Simulation summary

With AM05, we obtain for CuNiSn4 [R-3m] a volume of 21 Å³/atom.
Calculations on C1 O3 Sr1 [R3m, No. 160] ([11̄00] axis strained uniaxially by -1%) with DFT (LDA) yield a calculated smallest direct gap of 4.424 eV.
With DFT-r2SCAN, we obtain for Ba2 Bi1 Cd6 Sb1 [Amm2, No. 38] (remark: without LO-TO splitting) a highest zone-center phonon of 153 cm-1.
With DFT-r2SCAN, we obtain for Ag1 Cu4 Ti1 [F4̄3m, No. 216] (+1.5% [001]/[110] shear strain) a density of states within about 0.2 eV of the Fermi level of 0.654 states/eV per atom, an energy relative to the unstrained cell of 0.761 meV/atom and a shear stress of 1.195 GPa.
With PBEsol+SOC, we obtain for Al2 C1 La1 Mn2 [P4/mmm, No. 123] (remark: doubtful: the result may owe much to the strain of another method's geometry) a density of states within about 0.4 eV of the Fermi level of 0.592 states/eV per atom and a largest spin moment on one atom of 1.168 μB.
With PET-MAD-S 1.6 (machine-learned potential), we obtain for Ge2 Hf1 O8 Zr1 [I4̄, No. 82] a volume of 10 Å³/atom.
Calculations on In1 Li5 O4 [P2/m, No. 10] with DFT-r2SCAN yield an electron effective mass of 0.55 m_e.
Calculations on Al1 C1 Ti1 W1 [P3̄m1, No. 164] with DFT-PBEsol (remark: without LO-TO splitting) yield a highest zone-center phonon of 690 cm-1.
Calculations on Al1 As4 Ga2 In1 [Pmm2, No. 25] with evGW0@PBEsol yield a calculated band gap of 1.2 eV.
Calculations on InSiS3 [P-31m] with r2SCAN+D3(BJ) yield a volume of 22 Å³/atom.
Calculations on Cd1 Ti3 [P6₃/mmc, No. 194] with vdW-DF2 yield a volume of 19 Å³/atom.
With OFR2, we obtain for Al1 Pd1 Rh2 [I4/mmm, No. 139] (in the Rh₂PdSn lattice) a density of states within about 0.2 eV of the Fermi level of 1.412 states/eV per atom and a mean Fermi velocity of 2.021 10⁵ m/s.
Calculations on Ag2 K2 S4 Th1 [C2/m, No. 12] ([100] axis strained uniaxially by -1.6%) with revTPSS yield a calculated smallest direct gap of 1.631 eV.
Calculations on Sr2CaPbTe4 [P2/m] (+0.5% uniaxial strain along [001]) with BEEF-vdW yield an energy relative to the unstrained cell of 0.122 meV/atom and a uniaxial stress, positive in tension of 0.216 GPa.
Calculations on Al1 Bi1 In1 Sb1 [Pmm2, No. 25] with DFT-r2SCAN yield a volume of 34 Å³/atom.
With SevenNet-0 (machine-learned potential), we obtain for Ni6 Ti1 Zn1 [Cmmm, No. 65] a lowest optical phonon at the zone centre (negative if imaginary) of 114.6 cm⁻¹.
Calculations on Al3 In1 O8 Zn2 [R3̄m, No. 166] with PET-OMat-S (machine-learned potential) yield a volume of 11 Å³/atom.
Calculations on Sc1 Si2 [Cmcm, No. 63] with rev-vdW-DF2 yield a formation energy of -0.5 eV/atom.
With BLYP, we obtain for La2Co4Bi3As [Amm2] a density of states within about 0.2 eV of the Fermi level of 0.896 states/eV per atom, a spin polarisation near the Fermi level of -36.93 % and a largest spin moment on one atom of 0.940 μB.
Calculations on Pd2 Ta1 [Immm, No. 71] ([001] axis strained uniaxially by -2.25%) with DFT-r2SCAN yield a lowest optical phonon at the zone centre (negative if imaginary) of 115.9 cm⁻¹.
With DFT-PBEsol, we obtain for Al2 Ga2 S5 Se1 [C2, No. 5] a bulk modulus of 94 GPa.
With DFT-PBEsol, we obtain for Ag1 Ba2 O4 Y1 [P4/mmm, No. 123] an electron effective mass of 1.24 m_e.
Calculations on Br5 I1 Li2 Te1 [Cm, No. 8] ([100] axis strained uniaxially by +1%) with r2SCAN+D3(BJ) yield a calculated band gap of 2.2 eV.
Calculations on KZn2BO3Br2 [R32] with DFT-r2SCAN yield an electron effective mass of 0.44 m_e.